Simulation summary

Q: What does PBEsol give for the (112̄0) Zn₂Au₄YMg surface [No. 166] (6.7 Å film) (remark: doubtful)?
A: The density of states within about 0.2 eV of the Fermi energy is 0.465 states/eV per atom.

Task: estimate the WC result for the (0001) surface of Nb4W3 [R-3m] (6.5 Å film).
Answer: density of states within about 0.2 eV of the Fermi energy 1.524 states/eV per atom

Task: estimate the HSE06 result for a (001) slab of Cu₄Pt₂La₃ (about 8 Å thick ({10-11} on the underlying hexagonal axes), with Au for the outermost Cu).
Answer: density of states within about 0.2 eV of the Fermi energy 0.374 states/eV per atom

Task: estimate the HSE06 result for AlCuRh₂ [No. 225].
Answer: density of states within about 0.2 eV of the Fermi energy 0.471 states/eV per atom and Fermi velocity averaged over the Fermi surface 7.170 10⁵ m/s

Q: What does r2SCAN give for the (0001) Pt₃Mn surface [No. 194] (4.5 Å film)?
A: The density of states within about 0.2 eV of the Fermi energy is 0.749 states/eV per atom, the spin polarization near the Fermi level is -8.75 % and the largest atomic spin magnetic moment is 4.356 μ_B.

Q: What does r2SCAN+D4 give for the (101̄0) InAg₂Ca surface [No. 194] (4.1 Å film) (remark: doubtful)?
A: The density of states within about 0.2 eV of the Fermi energy is 0.430 states/eV per atom.

Task: estimate the optB88-vdW result for the (110) AuPt₂ surface [No. 139] (4.0 Å film).
Answer: density of states within about 0.2 eV of the Fermi energy 1.797 states/eV per atom

Q: What does PBEsol give for the (101̄0) C14 Laves phase Mg₂Ba surface (11.3 Å film)?
A: The density of states within about 0.2 eV of the Fermi energy is 0.971 states/eV per atom.

Task: estimate the LDA result for the (110) surface of LaPdSi [I41md] (12.0 Å film).
Answer: density of states within about 0.2 eV of the Fermi energy 0.582 states/eV per atom

Task: estimate the PBEsol result for the (100) AlPtLaSi₂ surface [No. 107] (6.5 Å film).
Answer: density of states within about 0.2 eV of the Fermi energy 0.472 states/eV per atom

Task: estimate the r2SCAN result for the (110) surface of Ni5Cu [P4/mmm] (3.5 Å film).
Answer: density of states within about 0.2 eV of the Fermi energy 1.181 states/eV per atom and largest atomic spin magnetic moment 0.855 μ_B

Task: estimate the HISS result for the (112̄0) Au₂GeSb surface [No. 166] (4.0 Å film).
Answer: density of states within about 0.2 eV of the Fermi energy 0.346 states/eV per atom

Q: What does r2SCAN+D3(BJ) give for a sheet of Hf2NbTe6 [C2/m] (2 layers)?
A: The density of states within about 0.2 eV of the Fermi energy is 0.462 states/eV per atom.

Q: What does LDA give for the (100) HfNi₂Ge₂ surface [No. 129] (7.5 Å film)?
A: The density of states within about 0.2 eV of the Fermi energy is 0.637 states/eV per atom.

Q: What does r2SCAN give for the (110) Zn₅Pd₄Zr surface [No. 123] (8.7 Å film)?
A: The density of states within about 0.2 eV of the Fermi energy is 0.489 states/eV per atom.

Q: What does HSE06 give for the (001) surface of Zr6NO2 [Pnnm] (14.6 Å film)?
A: The density of states within about 0.2 eV of the Fermi energy is 0.430 states/eV per atom.